Computed values

When a C atom (in C4H9AlO; bonded to O and 2 C) of the adsorbed product of the step O-AlMe(OiPr)* + H → O-AlMe(OCMe2)* + H2 (earlier: AlMe2(OiPr) monomer binds at O-H and loses Me as CH4) on α-cristobalite SiO₂(101) surface with 4.9 single silanol groups per nm² (coverage 0.61 per nm²) is calculated with HSE06 ΔSCF on r2SCAN+rVV10 geometries (remark: its lab check passed, but had no case like this; the product may have lower forms; about the mean of a spin-split line), the C 1s XPS binding energy referred to the vacuum level of the surface before adsorption and calibrated to a single measured peak is 291.44 eV. We ran RPBE ΔSCF on r2SCAN+rVV10 geometries on a C atom (in C2H3; bonded to 2 H and C, and to Ru of the surface) of reacted C2H2 (turned into C2H3 (with H from the slab, on Ru)) on 1 ML H(fcc)/Ru(0001) (coverage 0.99 per nm²) (remark: other products may be lower) and found that its C 1s core-level binding energy (CLBE, Fermi-level reference, aligned to one measured peak) is 283.67 eV.